When indium-doped HfO<sub>2</sub> in the polar Pca2_1 phase, In on 6.25% of cation sites with compensating V_O on 1.56% of O sites ((111) film at 0% biaxial strain, one quasi-random Hf30In2O63 cell, uniform polarization reversal with oxygen crossing the cation planes, through Pbcm) is calculated with r2SCAN+rVV10 (remark: not checked against measurements), the polarization switching barrier is 183.5 meV per formula unit, the E<sub>reversed</sub> − E<sub>initial</sub> (dopants fixed in place) is 11.9 meV per formula unit, the half of the polarisation reversal 2P_s along the c-axis is 68.2 μC/cm² and the projection of the spontaneous electric polarisation onto the film normal is 39.8 μC/cm².

When thulium-doped ZrO<sub>2</sub> in the polar Pca2_1 phase, Tm on 6.25% of cation sites with compensating V_O on 1.56% of O sites (stress-free, one quasi-random Zr30Tm2O63 cell, uniform polarization reversal through the tetragonal structure) is calculated with HSE06 on r2SCAN+rVV10 geometries (remark: not checked against measurements), the polarization switching barrier is 30.3 meV per formula unit.

We ran DFT-LDA on polar orthorhombic (Pca21) Hf0.25Zr0.75O2 with Ti on 3.12% of the cation sites (stress-free, one quasi-random Zr24Hf7TiO64 cell, uniform polarization reversal with oxygen crossing the cation planes, through Pbcm) (remark: not checked against measurements) and found that its polarization switching barrier is 132.3 meV per formula unit, its E<sub>reversed</sub> − E<sub>initial</sub> (dopants fixed in place) is 0.1 meV per formula unit and its half of the polarisation reversal 2P_s along the c-axis is 66.6 μC/cm².

We ran HSE06 on r2SCAN+rVV10 geometries on wurtzite-type Al<sub>0.75</sub>Sc<sub>0.25</sub>N doped with beryllium on 2.08% of the cation sites and oxygen on 2.08% of the anion sites (stress-free, one quasi-random Al35Sc12BeN47O cell, uniform polarization reversal through the layered hexagonal structure) (remark: not checked against measurements) and found that its polarization switching barrier is 119.3 meV per formula unit.

When polar orthorhombic (Pca21) Hf0.5Zr0.5O2 with Ca on 6.25% of the cation sites and compensating vacancies on 3.12% of the O sites ((001) film at +2% biaxial strain, one quasi-random Hf15Zr15Ca2O62 cell, lowest unconstrained path found for polarization reversal in 32 formula units) is calculated with HSE06 on r2SCAN+rVV10 geometries (remark: not checked against measurements; its saddle is one of uniform reversal), the polarization switching barrier is 25.6 meV per formula unit.

We ran r2SCAN meta-GGA on wurtzite AlN with Ca on 8.33% of the cation sites and Ti on 8.33% of the cation sites ((0001) film at +2% biaxial strain, one quasi-random Al40Ca4Ti4N48 cell, lowest unconstrained path found for polarization reversal in 48 formula units) (remark: not checked against measurements) and found that its polarization switching barrier is 62.9 meV per formula unit.

When the polar Pca2₁ phase of ZrO<sub>2</sub> with 12.5 cat.% V and N on 6.25% of anion sites (stress-free, one quasi-random Zr28V4O60N4 cell, uniform polarization reversal with the polar and spacer layers swapping roles) is calculated with r2SCAN+rVV10 (remark: not checked against measurements; the polar phase is strongly distorted; a more distorted form of the stress-free polar phase is lower), the polarization switching barrier is 18.9 meV per formula unit, the E<sub>reversed</sub> − E<sub>initial</sub> (dopants fixed in place) is 19.0 meV per formula unit and the half of the polarisation reversal 2P_s along the c-axis is 30.8 μC/cm².

We ran r2SCAN meta-GGA on polar orthorhombic (Pca21) HfO2 with Sn on 6.25% of the cation sites ((111) film at -2% biaxial strain, one quasi-random Hf30Sn2O64 cell, lowest unconstrained path found for polarization reversal in 32 formula units) (remark: not checked against measurements) and found that its polarization switching barrier is 28.6 meV per formula unit.

When polar orthorhombic (Pca21) HfO2 with Y on 6.25% of the cation sites, Gd on 6.25% of the cation sites and compensating vacancies on 3.12% of the O sites (stress-free, one quasi-random Hf28Y2Gd2O62 cell, uniform polarization reversal with oxygen crossing the cation planes, through Pbcm) is calculated with r2SCAN+rVV10 (remark: not checked against measurements), the polarization switching barrier is 181.4 meV per formula unit, the E<sub>reversed</sub> − E<sub>initial</sub> (dopants fixed in place) is 23.1 meV per formula unit and the half of the polarisation reversal 2P_s along the c-axis is 69.5 μC/cm².

We ran DFT-LDA on (Zn, Ge)-codoped w-GaN with Zn on 25% and Ge on 25% of cation sites (stress-free, one quasi-random Ga24Zn12Ge12N48 cell, lowest unconstrained path found for polarization reversal in 48 formula units) (remark: not checked against measurements) and found that its polarization switching barrier is 115.2 meV per formula unit.

We ran HSE06 on r2SCAN+rVV10 geometries on wurtzite-structure AlN with an overall cation-site Y fraction of 16.7% and the dopants placed only in every other basal plane (stress-free, Al40Y8N48 cell, uniform polarization reversal through the layered hexagonal structure) (remark: not checked against measurements) and found that its polarization switching barrier is 253.1 meV per formula unit.

When polar orthorhombic Hf<sub>0.5</sub>Zr<sub>0.5</sub>O<sub>2</sub> (Pca2₁) with N on 3.12% of anion sites, charge-compensated by vacancies on 1.56% of O sites ((111) film at 0% biaxial strain, one quasi-random Hf16Zr16O61N2 cell, uniform polarization reversal with oxygen crossing the cation planes, through Pbcm) is calculated with r2SCAN+rVV10 (remark: not checked against measurements), the polarization switching barrier is 167.1 meV per formula unit, the E<sub>reversed</sub> − E<sub>initial</sub> (dopants fixed in place) is 18.1 meV per formula unit, the half of the polarisation reversal 2P_s along the c-axis is 67.2 μC/cm² and the projection of the spontaneous electric polarisation onto the film normal is 39.2 μC/cm².

We ran r2SCAN+rVV10 on (In, La)-codoped w-AlN with In on 8.33% and La on 8.33% of cation sites (stress-free, one quasi-random Al40In4La4N48 cell, uniform polarization reversal through the layered hexagonal structure) (remark: not checked against measurements) and found that its polarization switching barrier is 310.9 meV per formula unit, its E<sub>reversed</sub> − E<sub>initial</sub> (dopants fixed in place) is 3.5 meV per formula unit and its half of the polarisation reversal 2P_s along the c-axis is 125.1 μC/cm².

We ran DFT-LDA on polar orthorhombic (Pca21) Hf<sub>0.5</sub>Zr<sub>0.5</sub>O<sub>2</sub> with Sn on 6.25% of the cation sites ((001) film at +2% biaxial strain, one quasi-random Hf15Zr15Sn2O64 cell, uniform polarization reversal with the polar and spacer layers swapping roles) (remark: not checked against measurements) and found that its polarization switching barrier is 18.7 meV per formula unit, its E<sub>reversed</sub> − E<sub>initial</sub> (dopants fixed in place) is 0.0 meV per formula unit and its half of the polarisation reversal 2P_s along the c-axis is 47.7 μC/cm².

When polar orthorhombic (Pca21) ZrO<sub>2</sub> with Mg on 6.25% of the cation sites and Nb on 12.5% of the cation sites (stress-free, one quasi-random Zr26Nb4Mg2O64 cell, uniform polarization reversal with oxygen crossing the cation planes, through Pbcm) is calculated with HSE06 on r2SCAN+rVV10 geometries (remark: not checked against measurements), the polarization switching barrier is 159.2 meV per formula unit.

When (Mg, Sn)-codoped w-GaN with Mg on 4.17% and Sn on 4.17% of cation sites (stress-free, one quasi-random Ga44Mg2Sn2N48 cell, uniform polarization reversal through the layered hexagonal structure) is calculated with HSE06 on r2SCAN+rVV10 geometries (remark: not checked against measurements), the polarization switching barrier is 452.1 meV per formula unit.

We ran HSE06 on r2SCAN+rVV10 geometries on polar orthorhombic (Pca21) ZrO2 with Al on 6.25% of the cation sites and Ta on 6.25% of the cation sites ((001) film at 0% biaxial strain, one quasi-random Zr28Al2Ta2O64 cell, uniform polarization reversal with oxygen crossing the cation planes, through Pbcm) (remark: not checked against measurements) and found that its polarization switching barrier is 171.0 meV per formula unit.

When polar orthorhombic (Pca21) HfO<sub>2</sub> with Sc on 12.5% of the cation sites and W on 6.25% of the cation sites (stress-free, one quasi-random Hf26Sc4W2O64 cell, uniform polarization reversal through the tetragonal structure) is calculated with DFT (PBEsol) (remark: not checked against measurements; the tetragonal structure is distorted), the polarization switching barrier is 52.3 meV per formula unit, the E<sub>reversed</sub> − E<sub>initial</sub> (dopants fixed in place) is 0.3 meV per formula unit and the half of the polarisation reversal 2P_s along the c-axis is 51.8 μC/cm².

When wurtzite Zn<sub>0.67</sub>Mg<sub>0.33</sub>O with silicon substituted on 2.08% of cation sites and a compensating cation-vacancy concentration of 2.08% of cation sites (stress-free, one quasi-random Zn30Mg16SiO48 cell, lowest unconstrained path found for polarization reversal in 48 formula units) is calculated with DFT-LDA (remark: not checked against measurements), the polarization switching barrier is 40.7 meV per formula unit.

We ran HSE06 on r2SCAN+rVV10 geometries on polar orthorhombic (Pca21) HfO2 with Al on 6.25% of the cation sites and Nb on 6.25% of the cation sites ((001) film at 0% biaxial strain, one quasi-random Hf28Al2Nb2O64 cell, uniform polarization reversal with the polar and spacer layers swapping roles) (remark: not checked against measurements; may be too low, as this method's own top may lie elsewhere) and found that its polarization switching barrier is 33.7 meV per formula unit.

We ran HSE06 on r2SCAN+rVV10 geometries on wurtzite ZnS doped with 25% Ca on the cation sites (stress-free, one quasi-random Zn36Ca12S48 cell, uniform polarization reversal through the layered hexagonal structure) (remark: not checked against measurements) and found that its polarization switching barrier is 192.9 meV per formula unit.

We ran r2SCAN+rVV10 on polar orthorhombic (Pca21) ZrO2 with Sr on 6.25% of the cation sites and Mo on 6.25% of the cation sites (stress-free, one quasi-random Zr28Sr2Mo2O64 cell, uniform polarization reversal through the tetragonal structure) (remark: not checked against measurements; the path passes a structure below both polar states; probably an upper bound) and found that its polarization switching barrier is 8.7 meV per formula unit.

We ran HSE06 on r2SCAN+rVV10 geometries on the polar Pca2₁ phase of Hf<sub>0.5</sub>Zr<sub>0.5</sub>O<sub>2</sub> with 3.12 cat.% La and H on 1.56% of anion sites (stress-free, one quasi-random Zr16Hf15LaO63H cell, lowest unconstrained path found for polarization reversal in 32 formula units) (remark: not checked against measurements) and found that its polarization switching barrier is 67.9 meV per formula unit.

When polar orthorhombic (Pca21) HfO<sub>2</sub> with Sc on 3.12% of the cation sites and V on 3.12% of the cation sites (stress-free, one quasi-random Hf30ScVO64 cell, lowest unconstrained path found for polarization reversal in 32 formula units) is calculated with DFT-LDA (remark: not checked against measurements), the polarization switching barrier is 52.0 meV per formula unit.